RPBE predicts that ZrNbGe in I4/mmm (compare: elements) has a volume calculated with the RPBE functional of 19.10 Å^3/atom and a RPBE formation energy of -0.679 eV per atom.

r²SCAN predicts that Li2GeO3 in C2/c has a compression modulus of 138 GPa.

GGA-PBEsol gives C4Ga3Ta5Ti2 in #51 a calculated VBM–CBM gap of 0.00 eV.

HSE predicts that Cl3GeTl in #160 has a calculated VBM–CBM gap of 4.99 eV.